DFT results

We ran r2SCAN+rVV10 on one Ne atom in amorphous MgSiO3 (at one cell's bottleneck, in a ring of 2 Mg, 3 Si and 5 O atoms, centred 2.03 Å from the nearest atom of the undisturbed glass, closest contact Ne to O 2.31 Å) (remark: a learned potential made the glass; bonds of the glass change) and found that its length of the diffusive jump over the energy barrier is 6.5 Å, its maximum displacement of any glass atom between the initial and final states of the hop is 0.5 Å, its single-hop migration barrier from the shallower site (coarser settings) is 0.81 eV and its energy barrier for that single jump from its lower-energy side at coarser settings is 1.35 eV. When one He atom in amorphous LaAlO3 (at one cell's bottleneck, in a ring of 2 Al, 2 La and 4 O atoms, centred 1.2 Å from the nearest atom of the undisturbed glass, closest contact He to O 2.18 Å) is calculated with r2SCAN+rVV10 (remark: a learned potential made the glass; bonds of the glass change), the length of the diffusive jump over the energy barrier is 4.4 Å, the maximum displacement of any glass atom between the initial and final states of the hop is 0.2 Å, the single-hop migration barrier from the shallower site (coarser settings) is 0.59 eV and the energy barrier for that single jump from its lower-energy side at coarser settings is 0.99 eV. When one triplet O2 molecule in non-crystalline Ga$_{2}$O$_{3}$ (at one cell's bottleneck, centred 2 Å from the nearest atom of the undisturbed glass, closest contact O to Ga 2.14 Å) is calculated with r2SCAN+rVV10 (remark: a learned potential made the glass; bonds of the glass change; the search can miss sites where the gas takes an electron or reacts; the gas only turns or shifts at the saddle; a lower path may be missing), the length of the diffusive jump over the energy barrier is 0.3 Å, the maximum displacement of any glass atom between the initial and final states of the hop is 1.5 Å, the single-hop migration barrier from the shallower site (coarser settings) is 0.05 eV and the energy barrier for that single jump from its lower-energy side at coarser settings is 1.71 eV. We ran r2SCAN+rVV10 on one CO2 molecule in borosilicate glass with four B to 15 Si (modelled as Si30B8O72) (at one cell's bottleneck, in a ring of 6 Si, 1 B and 7 O atoms, centred 1.88 Å from the nearest atom of the undisturbed glass, closest contact C to O 2.43 Å) (remark: the glass is a bond-switching model) and found that its length of the diffusive jump over the energy barrier is 4.6 Å, its maximum displacement of any glass atom between the initial and final states of the hop is 0.5 Å, its single-hop migration barrier from the shallower site (coarser settings) is 0.03 eV and its energy barrier for that single jump from its lower-energy side at coarser settings is 1.41 eV. We ran r2SCAN+rVV10 on one Ne atom in non-crystalline Zr$_{2}$Al$_{2}$O$_{7}$ (at one cell's bottleneck, in a ring of 2 Al, 3 Zr and 5 O atoms, centred 1.5 Å from the nearest atom of the undisturbed glass, closest contact Ne to O 2.22 Å) (remark: a learned potential made the glass; bonds of the glass change) and found that its length of the diffusive jump over the energy barrier is 4.7 Å, its maximum displacement of any glass atom between the initial and final states of the hop is 0.5 Å, its single-hop migration barrier from the shallower site (coarser settings) is 1.53 eV and its energy barrier for that single jump from its lower-energy side at coarser settings is 2.09 eV. We ran r2SCAN+rVV10 on one Ar atom in SiN:H (Si-rich, amorphous, H content 13 at.%, model Si$_{52}$N$_{56}$H$_{16}$) (at one cell's bottleneck, in a ring of 6 Si and 4 N atoms, centred 1.04 Å from the nearest atom of the undisturbed glass, closest contact Ar to Si 2.35 Å) (remark: the glass is a bond-switching model; bonds of the glass change) and found that its length of the diffusive jump over the energy barrier is 4.5 Å, its maximum displacement of any glass atom between the initial and final states of the hop is 1.1 Å, its single-hop migration barrier from the shallower site (coarser settings) is 1.21 eV and its energy barrier for that single jump from its lower-energy side at coarser settings is 4.77 eV. When one NH3 molecule in amorphous GeO2 (at one cell's bottleneck, in a ring of 11 Ge and 11 O atoms, centred 1.67 Å from the nearest atom of the undisturbed glass, closest contact H to O 2.16 Å) is calculated with r2SCAN+rVV10 (remark: a learned potential made the glass; a lower path may be missing), the length of the diffusive jump over the energy barrier is 1.7 Å, the maximum displacement of any glass atom between the initial and final states of the hop is 0.9 Å, the single-hop migration barrier from the shallower site (coarser settings) is 0.40 eV and the energy barrier for that single jump from its lower-energy side at coarser settings is 0.59 eV. We ran r2SCAN+rVV10 on one He atom in non-crystalline SnO$_{2}$ (at one cell's bottleneck, in a ring of 5 Sn and 5 O atoms, centred 1.44 Å from the nearest atom of the undisturbed glass, closest contact He to O 1.98 Å) (remark: a learned potential made the glass) and found that its length of the diffusive jump over the energy barrier is 4.1 Å, its maximum displacement of any glass atom between the initial and final states of the hop is 0.2 Å, its single-hop migration barrier from the shallower site (coarser settings) is 1.01 eV and its energy barrier for that single jump from its lower-energy side at coarser settings is 1.33 eV. When one triplet O2 molecule in non-crystalline GeS$_{2}$ (at one cell's bottleneck, in a ring of 9 Ge and 9 S atoms, centred 2.48 Å from the nearest atom of the undisturbed glass, closest contact O to S 3.00 Å) is calculated with r2SCAN+rVV10 (remark: a learned potential made the glass; the search can miss sites where the gas takes an electron or reacts; the top is approximate, as no saddle converged), the length of the diffusive jump over the energy barrier is 8.0 Å, the maximum displacement of any glass atom between the initial and final states of the hop is 0.1 Å, the single-hop migration barrier from the shallower site (coarser settings) is 0.35 eV and the energy barrier for that single jump from its lower-energy side at coarser settings is 0.39 eV. When one N2 molecule in non-crystalline CaMgSi$_{2}$O$_{6}$ (at one cell's bottleneck, in a ring of 1 Ca, 1 Mg, 3 Si and 5 O atoms, centred 1.49 Å from the nearest atom of the undisturbed glass, closest contact N to O 2.34 Å) is calculated with r2SCAN+rVV10 (remark: a learned potential made the glass; bonds of the glass change; a lower path may be missing), the length of the diffusive jump over the energy barrier is 4.1 Å, the maximum displacement of any glass atom between the initial and final states of the hop is 1.7 Å, the single-hop migration barrier from the shallower site (coarser settings) is 0.50 eV and the energy barrier for that single jump from its lower-energy side at coarser settings is 1.92 eV. We ran r2SCAN+rVV10 on one Ar atom in amorphous Hf2Si2O5N2 (at one cell's bottleneck, in a ring of 1 Hf, 5 Si, 4 N and 2 O atoms, centred 2.06 Å from the nearest atom of the undisturbed glass, closest contact Ar to O 2.43 Å) (remark: a learned potential made the glass) and found that its length of the diffusive jump over the energy barrier is 4.1 Å, its maximum displacement of any glass atom between the initial and final states of the hop is 0.7 Å, its single-hop migration barrier from the shallower site (coarser settings) is 1.19 eV and its energy barrier for that single jump from its lower-energy side at coarser settings is 2.01 eV. When one CO2 molecule in amorphous GeSe2 (at one cell's bottleneck, centred 1.75 Å from the nearest atom of the undisturbed glass, closest contact C to Se 2.99 Å) is calculated with r2SCAN+rVV10 (remark: a learned potential made the glass; counted from a lower form of the glass), the length of the diffusive jump over the energy barrier is 2.3 Å, the maximum displacement of any glass atom between the initial and final states of the hop is 1.2 Å, the single-hop migration barrier from the shallower site (coarser settings) is 0.03 eV and the energy barrier for that single jump from its lower-energy side at coarser settings is 0.33 eV.